Simulation summary

InBNP [C2/m, no. 12]
functional: vdW-DF2
conduction-band effective mass: 0.50 m_e

SOCl₂ [P2₁/c, no. 14], pressurized to 1 GPa
functional: HSE06+D3
remark: doubtful
conduction-band effective mass: 2.84 m_e

InAl2Sb3 [Imm2], +2.25% shear strain between [010] and [100]
functional: mBJ
remark: doubtful
conduction-band effective mass: 0.09 m_e

Tl₄CdHgS₄ [P2/m, no. 10]
functional: r²SCAN
remark: doubtful
conduction-band effective mass: 0.35 m_e

C30H20 [P-1], at 1 GPa
functional: AK13
remark: doubtful
conduction-band effective mass: 6.00 m_e

Na₂SeS [P6₃mc, no. 186], -0.8% (101̄0) biaxial strain
functional: vdW-DF2
conduction-band effective mass: 0.38 m_e

GeSi₇ [Cm, no. 8]
functional: r²SCAN
remark: doubtful
conduction-band effective mass: 0.26 m_e

ScIn₃C₃ [P6₃/mmc, no. 194]
functional: SCAN+rVV10
conduction-band effective mass: 0.10 m_e

BI₃ [P6₃/m, no. 176]
functional: LDA
conduction-band effective mass: 1.15 m_e

thiourea (CH4N2S) [Pnma]
functional: SG4
conduction-band effective mass: 1.42 m_e

Bi₂WO₆ [Aea2, no. 41], under biaxial strain of +2% in the (100) plane, other dimensions fixed
functional: r²SCAN
conduction-band effective mass: 1.23 m_e

2H-WS₂
functional: r²SCAN+D3(BJ)
conduction-band effective mass: 0.53 m_e

CS14 [R-3m]
functional: r²SCAN+D4
conduction-band effective mass: 0.58 m_e

YOBr [R3̄m, no. 166], lattice parameters set to YOCl values
functional: r²SCAN+D3(BJ)
conduction-band effective mass: 1.22 m_e

Mg2Cd2TeSe3 [Cm]
functional: WC
conduction-band effective mass: 0.13 m_e

SrH2F4 [Fddd], on the lattice of CaH2F4
functional: EV93
conduction-band effective mass: 0.58 m_e

3R-InAgO₂, +2.25% [11̄00]/[112̄0] shear strain
functional: PBEsol
remark: doubtful: the gap is so narrow that the bands may be inverted
conduction-band effective mass: 0.30 m_e

C₁₀H₂₀MgO₁₂ [P1̄, no. 2], pressurized to 1.5 GPa
functional: rVV10
conduction-band effective mass: 1.95 m_e

SrPb2SnTe4 [P4/mmm]
functional: HSE06
conduction-band effective mass: 0.14 m_e

InCrGaF6 [C2]
functional: LDA+U
conduction-band effective mass: 0.54 m_e

Mg₃HgZnTe₅ [R3m, no. 160]
functional: PBEsol
conduction-band effective mass: 0.08 m_e

Pb₃CdSnS₅ [R3m, no. 160]
functional: PBEsol
remark: doubtful: the gap is so narrow that the bands may be inverted
conduction-band effective mass: 0.14 m_e

C₁₆H₁₆N₂S₄ [P1̄, no. 2], pressurized to 2 GPa
functional: HSE06+D3
conduction-band effective mass: 2.08 m_e

N [C2/m, no. 12], pressurized to 0.5 GPa
functional: HLE16
conduction-band effective mass: 2.87 m_e

Mo₄Te₇Se [Cm, no. 8], -2.4% (100) biaxial strain
functional: rev-vdW-DF2
remark: doubtful
conduction-band effective mass: 0.44 m_e

AgHgSI [Pmma, no. 51], under biaxial strain of +2.4% in the (001) plane, other dimensions fixed
functional: r²SCAN
conduction-band effective mass: 0.27 m_e

P2Se3 [P-3m1]
functional: r²SCAN+D3(BJ)
remark: doubtful: the gap is so narrow that the bands may be inverted
conduction-band effective mass: 0.10 m_e

CH7N7O4 [Pc], at 4 GPa
functional: r²SCAN+D3(BJ)
conduction-band effective mass: 3.07 m_e

LaInHgS₃ [Cmcm, no. 63], -0.5% axial strain in the [100] direction
functional: r²SCAN
conduction-band effective mass: 0.50 m_e

Sn₂NbVO₈F₂ [Cm, no. 8]
functional: r²SCAN
remark: doubtful
conduction-band effective mass: 3.88 m_e

C₇H₈S [P2₁, no. 4]
functional: LDA
conduction-band effective mass: 1.85 m_e

MgZrTe₂ [P6₃/mmc, no. 194]
functional: LDA
remark: doubtful: the gap is so narrow that the bands may be inverted
conduction-band effective mass: 0.42 m_e